Calculated properties

low-density a-InGaZnO4 model with ρ = 5.53 g·cm⁻³, In atom (with a share of the trapped electrons; neighbours O at 2.17, 2.18, 2.18 and 2.24 Å; nearest metal Ga at 2.62 Å; 3.84 Å from the defect) at interstitial H (charge -1; as a hydroxyl; nearest metals Ga at 2.6 Å, Ga at 2.7 Å, Zn at 2.8 Å, In at 2.9 Å and In at 3.0 Å)
functional: HSE06 ΔSCF on r2SCAN geometries
remark: not checked against measurements; a learned potential made the glass; metals trap two of the electrons, and in HSE06 such forms are almost never as stable as charge +1; includes a lasting rearrangement of the glass; without the cell's charged background, about 0.2 eV higher per unit of positive charge
E_B(In 3d) − ⟨E_B(In 3d, defect-free film)⟩: -0.45 eV